Computed values

transition-state theory on r²SCAN+rVV10 predicts that H2 adsorbed on amorphous SiO₂ with an OH density of 4.1 nm⁻² and an adsorbed O-Ru(cymene)(chd·H)* left by O-H* + Ru(cymene)(chd) (lateral cell area 1.45 nm², under 10 Pa of gas) (remark: not checked against measurements; one patch of a glass that a learned potential made; the precursor's own reaction is doubtful; the slab has a lower form) has a log10 of the equilibrium fractional coverage by the intact molecule at 250 °C, ignoring reactions of -6.4.

transition-state theory on optB88-vdW//r²SCAN+rVV10 gives the reaction MoOCl4 → MoOCl3* + Cl* on a-HfO₂ (6.7 OH/nm²) (lateral cell area 1.19 nm², under 10 Pa of gas) (remark: r2SCAN+rVV10 missed its lab check on sticking probabilities; a lower path may exist; a proton moves first, over the path's highest saddle; includes a rearrangement of the surface; one patch of a glass that a learned potential made; other bonds change too) a log10 of the site-normalised net rate (s⁻¹) at 150 °C, parallel reactions not considered of 3.0, a log10 of the site-normalised net rate (s⁻¹) at 250 °C, parallel reactions not considered of 2.5, a log10 of the site-normalised net rate (s⁻¹) at 350 °C, parallel reactions not considered of 2.1 and a log10 of the site-normalised net rate (s⁻¹) at 450 °C, parallel reactions not considered of 1.3.

transition-state theory on optB88-vdW//r²SCAN+rVV10 gives the reaction 2 C2H5S* → C4H10S* + S* at a full inhibitor layer of ethanethiol (bound by EtSH → C2H5S* + ½ H2; 5.0 per nm²) on clean TiN (100) facet (slab cell with a surface area of 1.78 nm²) (remark: r2SCAN+rVV10 missed its lab check on layers' densities and losses; with estimated vibrations) an Arrhenius parameter E_a for the forward rate constant at 250 °C of 1.34 eV, a 250 °C rate constant in the forward direction, as log10(k/s⁻¹) of 0.3 and a base-10 logarithm of the per-site forward rate in s⁻¹ at 250 °C, assuming no reverse reaction of 0.3.

rev-vdW-DF2//r²SCAN+rVV10 gives WOCl4 adsorbed on a full inhibitor layer of butanethiol (bound by BuSH → C4H9S* + ½ H2; 6.1 per nm²), less one molecule per cell, on bare W(110) surface (slab cell with a surface area of 1.48 nm²) (remark: not checked against measurements; it binds more strongly between the inhibitors; the adsorbed precursor is ionized, so this holds only at about one per cell; the reference layer relaxed to a lower form) an adsorption energy for molecular (undissociated) adsorption, negative if favourable of -1.46 eV.

transition-state theory on rev-vdW-DF2//r²SCAN+rVV10 gives the reaction Ru(EtCp)2 → C14H17Ru* + H* (by C-H scission; Ru(EtCp)2 = bis(ethylcyclopentadienyl)ruthenium) at a full inhibitor layer of benzoic acid (bound by PhCOOH → C7H5O2* + ½ H2; 1.9 per nm²), less one molecule per cell, on bare Ru(0001) (1.57 nm² cell, gas at 10 Pa) (remark: not checked against measurements; an unconfirmed saddle; no path to this product was searched; the inhibitors move aside, over an unknown barrier; with estimated vibrations) a log k_b (base 10, backward reaction, s⁻¹) at 250 °C of -4.5.